{"formula": "CsCl-type ruthenium aluminide", "case": "for T = 600 K", "xc": "r2SCAN meta-GGA", "median mean free path of heat carriers [nm]": 98, "median group velocity vg of the heat carriers [km s⁻¹]": 3.4, "median relaxation time of heat-carrying phonons [ps]": 26}
{"formula": "Li8NbO6", "sg": "P-1, #2", "xc": "r2SCAN and HSE06", "strongest infrared line wavenumber [cm^-1]": 538, "highest infrared intensity among the vibrational modes [km/mol]": 1860, "total IR intensity [km/mol]": 9423, "highest longitudinal-optic (LO) polar mode frequency [cm^-1]": 800}
{"formula": "SrAl2Sb2", "sg": "R-3m", "xc": "r2SCAN with spin–orbit coupling", "remark": "The undoped crystal's own electrons and holes change the coefficient by 10 μV/K or more up to 10¹⁸ per cm³ at 300 K, up to 10¹⁹ at 600 K and up to 10¹⁹ at 900 K, and the second set's often at heavier doping and lower temperature too. Those values, of which some even have their sign reversed, hang on the gap, and on giving electrons and holes the same relaxation time. r2SCAN usually makes a gap too narrow. HSE06 gives these bands a gap of 0.29 eV", "intrinsic σ/τ at 300 K [×10¹⁸ per Ω m s]": 0.26, "intrinsic σ/τ at 600 K [×10¹⁸ per Ω m s]": 1.6, "intrinsic σ/τ at 900 K [×10¹⁸ per Ω m s]": 3.9}
{"formula": "Zn3Ti2O7", "sg": "Cmc21, #36", "xc": "r2SCAN meta-GGA", "root-mean-square displacement of zinc atoms along a at 298 K [Å]": 0.089, "b-axis RMS displacement of Zn at 298 K [Å]": 0.086, "rms vibrational amplitude of zinc in the c direction at 298 K [Å]": 0.091, "root-mean-square displacement of titanium atoms along a at 298 K [Å]": 0.074, "b-axis RMS displacement of Ti at 298 K [Å]": 0.073, "rms vibrational amplitude of titanium in the c direction at 298 K [Å]": 0.069}
{"formula": "KPr(SO4)2", "sg": "P-1", "xc": "r2SCAN meta-GGA", "remark": "4f levels left out", "E_hull [meV/atom]": 0.0, "density [g/cm^3]": 3.86, "measured": "density = 3.81 g/cm³ (pycnometry)"}
{"formula": "TlTbSe2", "sg": "R-3m, #166", "xc": "r2SCAN+rVV10", "one-dimensional rms displacement of Tl atoms at 298 K [Å]": 0.148, "one-dimensional rms displacement of Tb atoms at 298 K [Å]": 0.094, "one-dimensional rms displacement of Se atoms at 298 K [Å]": 0.097}
{"formula": "CdAl2SeS3", "sg": "P1, #1", "case": "for T = 600 K", "xc": "r2SCAN meta-GGA", "frequency ω at which the normalized cumulative κL of 100 nm grains reaches 50% [cm^-1]": 44, "frequency ω at which the normalized cumulative κL of 100 nm grains reaches 90% [cm^-1]": 120}
{"formula": "MnP2O7", "sg": "P-1", "case": "at 600 K", "xc": "r2SCAN+U", "median mean free path of heat carriers [nm]": 9.0, "median group velocity vg of the heat carriers [km s⁻¹]": 3.6, "median relaxation time of heat-carrying phonons [ps]": 2.6}